HSE06 on r²SCAN geometries run on amorphous InGaZnO4, Ga atom (neighbours O at 1.78, 1.85 and 1.89 Å; nearest metal Ga at 3.00 Å; 1.9 Å from the defect) with the most spin in its sphere at an O vacancy (charge +1; the missing O was bonded to 1 In, 1 Ga and 2 Zn; nearest metals Ga at 1.9 Å, Zn at 2.2 Å, Zn at 2.3 Å, In at 2.5 Å and Zn at 3.3 Å) (remark: a learned potential made the glass; it may ionize in a larger cell; this form is never the stable one in HSE06) finished: s-channel spin population in the atom's projector augmented-wave sphere = 0.086 electrons, p-projected spin density integrated over the atomic PAW sphere = 0.094 electrons, d-orbital spin population in the atom's PAW sphere = 0.011 electrons